First-principles data

Q: What does DFT-r2SCAN give for V2Be3Si (space group #194)?
A: The volume is 10.1 Å³/atom.

Task: estimate the r2SCAN with HSE06's edges result for MgTa4N3 (space group P-3).
Answer: Schottky barrier for electrons against GaN(10−10) by r2SCAN with HSE06's edges 1.95 eV and Schottky barrier for holes against GaN(10−10) by r2SCAN with HSE06's edges 1.25 eV